Calculated properties

DFT (LDA) run on GeSi3O8 (P2/m, #10), neutral silicon monovacancy (site 2 of 2), supercell of 48 atoms (remark: doubtful: the moment doesn't fit the electron count, so bands are partly filled on this k-mesh) finished: total spin magnetic moment of the cell = 2.533 μB, maximum spin magnetic moment on a single atom = 0.300 μB
DFT (LDA) run on alpha′-CoFe(110) surface, 11.9 Å thick film (remark: doubtful) finished: spin polarization around the Fermi energy = -61.40 %
DFT-PBE run on WGeSi (P4/mmm), (110) surface, 4.6 Å film (remark: doubtful) finished: electronic density of states near the Fermi level (within about 0.2 eV) = 0.641 states/eV per atom
PBE+D3 run on LaAgO2 (R-3m), (11-20) surface, 3.8 Å film (remark: doubtful: it includes the strain energy of another functional's geometry) finished: specific surface energy = 0.79 J/m²
DFT-PBEsol run on Ti2HfCN2(010) surface (Imm2, #44), 8.7 Å thick film finished: vacuum work function = 3.07 eV
r2SCAN+D3(BJ) run on ZrSnSSe3 (P3m1, #156), aluminum on the tin site, site fraction 1/4 finished: unit-cell parameter a = 3.726 Å, c = 12.31 Å, mean dopant–neighbour distance over the 6 closest atoms = 2.584 Å, change in cell volume per atom = -2.137 %
DFT (LDA) run on K4Na4O2ICl3 (Amm2, #38) (remark: doubtful) finished: directionally averaged hole effective mass (harmonic mean) = 1.634 m₀
DFT-PBE run on trigonal strontium digermanide(11-20) surface, 8.4 Å thick film finished: mean NN distance = 2.801 Å, film thickness measured between the outermost atomic centers = 6.699 Å, shortest interatomic distance = 2.533 Å
DFT-PBE run on YScInN3(110) surface (I4mm, #107), 7.1 Å thick film finished: mean NN distance = 2.253 Å, film thickness measured between the outermost atomic centers = 4.815 Å, shortest interatomic distance = 2.162 Å
SevenNet-0 (machine-learned potential) run on HgZnS2 (P3m1, #156) finished: C44 = 16.55 GPa
PBE+D3(BJ) run on BiSbSeTe2 (R3m, #160) (remark: doubtful: the gap is so narrow that the bands may be inverted) finished: effective mass of electrons = 0.16 m₀
DFT-PBE run on Na3LiS4(11-20) surface (P-6m2, #187), 10.8 Å thick film finished: electron affinity χ = 3.03 eV
r2SCAN+rVV10 run on SnPtS2Se2 (C2/m), sheet, 2 layers finished: electron affinity χ = 4.95 eV
DFT (LDA) run on MnOF (Pnma, #62), free-standing 2D crystal, 2 monolayers finished: net spin moment = 1.33 Bohr magnetons per atom
DFT-PBE run on ZrSnSe4, neutral selenium monovacancy (next to 2 Sn and 1 Zr) in a sheet, supercell of 36 atoms finished: vacuum work function = 5.50 eV
PBE+D3 run on BaSrF4 (P4/mmm, #123) finished: mean atomic volume = 18.2 Å³/atom